{"compound": "Zn5Se4Te", "space_group": "I-4m2, no. 119", "method": "DFT (PBE)", "E_f [eV/atom]": -0.6}